First-principles data

Within r2SCAN+rVV10, Sb50Se50 glass (remark: a learned potential made the glass; this method failed its lab check; its conductivities tend to be low) is found to have a thermal conductivity (Allen-Feldman, 300 K) of 0.170 W/mK and a thermal diffusivity coefficient at 300 K of 0.130 mm²/s.
Within r2SCAN+rVV10, Si45N55 glass (2.805 g/cm3) (remark: a learned potential made the glass; this method failed its lab check; its conductivities tend to be low) is found to have a thermal conductivity (Allen-Feldman, 300 K) of 1.41 W/mK and a thermal diffusivity coefficient at 300 K of 0.711 mm²/s.